Simulation summary

When monoclinic KLi2(OH)3 [P21/m, #11] is calculated with r²SCAN+rVV10, the calculated energy band gap is 5.49 eV. We ran DFT-r2SCAN on Ba3HfZr2O9 [P-3m1] and found that its calculated energy band gap is 3.86 eV. We ran r²SCAN+rVV10 on monoclinic AsSe2 [C2, #5] and found that its calculated energy band gap is 1.28 eV. We ran DFT-r2SCAN on tetragonal YbCuSb2 [P4/nmm, #129] and found that its calculated energy band gap is 0.00 eV. When orthorhombic Ca2Mn2O5 [Pbam, #55] is calculated with r²SCAN+U, the calculated energy band gap is 2.20 eV. When orthorhombic Ga(NH3)F3 [Aem2, #39] is calculated with r²SCAN+rVV10, the calculated energy band gap is 6.34 eV. We ran DFT-r2SCAN on tetragonal AgBO2 [I-42d, #122] and found that its calculated energy band gap is 1.73 eV. We ran DFT-r2SCAN on monoclinic DySCl [P21/c, #14] (remark: 4f levels left out) and found that its calculated energy band gap is 3.14 eV. When monoclinic Ag2InGaTe2Se2 [C2, #5] is calculated with r²SCAN+rVV10, the calculated energy band gap is 0.65 eV. We ran DFT-r2SCAN on orthorhombic HfTi2N4 [Cmcm, #63] and found that its calculated energy band gap is 0.00 eV. We ran DFT-r2SCAN on ZnSiAsP [I212121] and found that its calculated energy band gap is 1.41 eV. We ran r²SCAN+rVV10 on Ba2Ca2SbAsO [I4mm] and found that its calculated energy band gap is 0.70 eV. When orthorhombic N2O3 [P212121, #19] is calculated with r²SCAN+rVV10, the calculated energy band gap is 1.43 eV. We ran r²SCAN+U on cubic Ba2NiUO6 [Fm-3m, #225] and found that its calculated energy band gap is 1.92 eV. When monoclinic Ca2AlSbO6 [P21/c, #14] is calculated with DFT-r2SCAN, the calculated energy band gap is 4.13 eV. When Nd3OsO7 [Cmcm] is calculated with DFT-r2SCAN (remark: 4f levels left out), the calculated energy band gap is 1.25 eV. We ran r²SCAN+rVV10 on InTeSe3 [P21/m] and found that its calculated energy band gap is 0.00 eV. We ran r²SCAN+rVV10 on monoclinic NdSBr [P21/c, #14] (remark: 4f levels left out) and found that its calculated energy band gap is 2.91 eV. We ran DFT-r2SCAN on Ca2Ir2O7 [Fd-3m] and found that its calculated energy band gap is 0.00 eV. When Na2UF6 [P-3] is calculated with r²SCAN+U, the calculated energy band gap is 2.09 eV. We ran DFT-r2SCAN on Ca2Cu3O5 [Immm] and found that its calculated energy band gap is 0.55 eV. When Bi2SnTe4 [R-3m] is calculated with r²SCAN+rVV10, the calculated energy band gap is 0.70 eV. When monoclinic Ba6SeS5 [C2/m, #12] is calculated with r²SCAN+rVV10, the calculated energy band gap is 2.45 eV. When fluorapatite (Ca5(PO4)3F) is calculated with DFT-r2SCAN, the calculated energy band gap is 6.41 eV.